1. MgGeBr6, nanosheet: WC calculated direct gap Eg,dir 1.673 eV